Simulation summary

[DFT-r2SCAN] cobalt monosilicide (space group P2₁3, No. 198), Brᵢ diffusion, on the way Br takes a site of Co and pushes that atom out, at the highest saddle for diffusion in three dimensions, Br next to 2 Co and 3 Si, host Co/Si displaced off the lattice sites: shortest Br-Co distance = 2.04 Å, shortest Br-Si distance = 2.19 Å, distance of Br from the nearest ideal Co site (a vacated one) = 1.27 Å, distance of Br from the nearest vacated Si site = 1.5 Å